First-principles data

## Mn-Al compound MnAl (P4/mmm, No. 123)
PBEsol results
magnetization M: 0.92 μ_B/atom

## Ge3Pb3C2 (Cm)
AM05 results
calculated band-gap energy: 0.00 eV

## zinc lead phosphide ZnPbP₂ (I-42d, No. 122), under biaxial strain of +3% in the (001) plane
PBEsol results
min. optical phonon freq. at Γ (imag. as negative): 60.86 1/cm

## La-Y-Al compound LaY₂Al₉ (R-3m, No. 166)
r2SCAN results
E_f: -0.45 eV per atom

## Ag4Zn2SnGeS8 (P1)
PBEsol results
E_f: -0.40 eV per atom

## hafnium molybdenum titanium nitride HfMoTi₂N₄ (Pmm2, No. 25)
PBEsol results
bulk resistivity at room temperature: 35.0 μΩ·cm

## Ta-Pt-Ag compound TaPt₂Ag (P4/mmm, No. 123), at the lattice parameters of HfPt₂Ag
PBEsol results
density of states within about 0.2 eV of the Fermi energy: 0.642 states/eV per atom
average band velocity magnitude at E_F: 4.063 10⁵ m/s
intraband plasma frequency ω_p (isotropic average): 4.516 eV
unscreened plasma energy in the basal plane: 4.576 eV
ħω_p,c: 4.394 eV
(ρλ)_avg over directions: 11.51 10⁻¹⁶ Ω m²

## titanium iron phosphide Ti₂Fe₃P₂ (R3m, No. 160), at the lattice parameters of Ti₂Ru₃P₂
HSE06 results
min. optical phonon freq. at Γ (imag. as negative): 157.1 1/cm